DFT results

[DFT (r2SCAN)] Ca2Sb2O2Se3 (C2/m), (100) surface, ending in half a plane of Se over Ca, from the bulk band edges: conduction band minimum below the vacuum level = 3.68 eV
[r2SCAN+U] BiCoO(AsO4) (P-1), (010) surface, ending in half a plane of O over Co, from the bulk band edges: conduction band minimum below the vacuum level = 3.46 eV
[DFT (r2SCAN)] epsilon-Bi2O3 (Pccn), (100) surface, ending in Bi over O, from the bulk band edges: conduction band minimum below the vacuum level = 2.41 eV
[DFT (r2SCAN)] weberite-type La3TaO7 (Cmcm), (001) surface, ending in 2 O over LaTa, from the bulk band edges: conduction band minimum below the vacuum level = 1.85 eV
[DFT (r2SCAN)] B1 Ba1 F3 O1(010) (P21/c), terminated by F over B, from the bulk band edges: conduction band minimum below the vacuum level = 2.11 eV
[DFT (r2SCAN)] hafnium oxysulfide (HfOS) (P213), (111) surface, terminated by 3 S over 3 Hf, from the bulk band edges: conduction band minimum below the vacuum level = 3.97 eV
[hybrid DFT (HSE06)] Mg2V2O7 (C2/c), (001) surface, ending in Mg over O, from the bulk band edges: conduction band minimum below the vacuum level = 3.92 eV
[DFT (r2SCAN)] Al1 Cs3 Ge2 O7(010) (C2/c), terminated by 2 Cs over O, from the bulk band edges: conduction band minimum below the vacuum level = 0.18 eV